DFT results

ordered Hf₀.₂Ti₀.₈C (space group C2/m, monoclinic) by PET-OMat-S (machine-learned potential) => frequency of the lowest Γ-point optical mode (negative values denote imaginary frequencies) 173.8 cm-1